Calculations on Sn2TeSe4S2 (C2) with PBEsol+D3(BJ) yield a formation energy of -0.31 eV/atom.
Calculations on MoPd (Pmma) with RPA@r2SCAN (remark: doubtful: it includes the strain energy of another functional's geometry) yield a formation energy of -0.06 eV/atom.